Calculated properties

* single Mo adatom on α-cristobalite SiO2(101) with 4.9 Cl per nm², unreacted adsorbed state: HSE06+D3(BJ)//r²SCAN+rVV10 (remark: the same calculation in r2SCAN+rVV10 missed its lab check; rests on an intact structure that is metastable against reacting with the surface) binding energy against the free atom (positive if bound) 0.40 eV
* one Rh adatom on Si(111):H (one H on each surface Si), allowing chemical reaction with the surface: HSE06+D3(BJ)//r²SCAN+rVV10 (remark: the same calculation in r2SCAN+rVV10 missed its lab check; it reacts with the surface, and a lower structure may well be missing) binding energy against the free atom (positive if bound) 4.05 eV
* Ta_1 on clean RuO2(110), allowing chemical reaction with the surface: RPBE (remark: the same calculation in r2SCAN+rVV10 missed its lab check; it reacts with the surface, and a lower structure may well be missing; the slab's magnetism may be an artefact) binding energy against the free atom (positive if bound) 10.40 eV
* Sb adatom on bare TiN(111), Ti-terminated, unreacted adsorbed state: r²SCAN+rVV10 (remark: this method missed its lab check; the slab's magnetism may be an artefact) binding energy against the free atom (positive if bound) 4.82 eV
* isolated Bi adatom on clean Ta-terminated θ-TaN(0001), unreacted adsorbed state: r²SCAN+rVV10 (remark: this method missed its lab check; the program warned about an electronic state; the slab's magnetism may be an artefact) binding energy against the free atom (positive if bound) 4.68 eV
* isolated Bi adatom on Ru(0001), unreacted adsorbed state: PBEsol (remark: the same calculation in r2SCAN+rVV10 missed its lab check) binding energy against the free atom (positive if bound) 4.57 eV
* single Ta adatom on monolayer h-BN, unreacted adsorbed state: r²SCAN+rVV10 (remark: this method missed its lab check) binding energy against the free atom (positive if bound) 0.80 eV
* isolated W adatom on Cu(111), unreacted adsorbed state: PBEsol (remark: the same calculation in r2SCAN+rVV10 missed its lab check) binding energy against the free atom (positive if bound) 3.57 eV